cyclo[CH(O)CHCHCHCHCH]* → C6H6* + O* on Ru(10-15); r²SCAN+rVV10//rev-vdW-DF2 (remark: not checked against measurements); surface reaction energy ΔE, each adsorbate in its own cell -1.45 eV
Al–Cl bond scission of AlCl* to Al* + Cl* over Mo(110); RPBE//rev-vdW-DF2 (remark: this method puts whole depositions too far uphill); surface reaction energy ΔE, each adsorbate in its own cell 0.07 eV